Simulation summary

Al3MgLa2 in R-3m, No. 166
functional: r2SCAN meta-GGA
nearest neighbours (Mg–Al): 2.90 Å
nearest neighbours (La–La): 3.36 Å